Within r2SCAN+rVV10, Ru(acac)3 adsorbed on β-Si3N4(0001) with 6.0 NH2 and 6.0 NH per nm² (molecular adsorption, coverage 0.67 nm⁻²) (remark: not checked against measurements) is found to have an adsorption energy E_ads (negative = exothermic) of -1.00 eV.

Within optB88-vdW//r2SCAN+rVV10, the reaction O-H* + MoF6 → O-MoF5* + HF on OH/4H-SiC(0001) (one OH on every first-layer Si) (supercell area of 0.98 nm²) (remark: r2SCAN+rVV10 missed its lab check on barriers; a higher saddle may lie on the way; on the hexagonally stacked one of this polytype's two terraces) is found to have an apparent barrier (transition state vs. separated reactants) of -0.06 eV.